Calculated properties

RbYSSe (space group R3m)
functional: PBEsol
bulk modulus K: 43 GPa

Ga4 Ir3 Ru1 (space group Im3̄m, no. 229)
functional: PBEsol
bulk modulus K: 245 GPa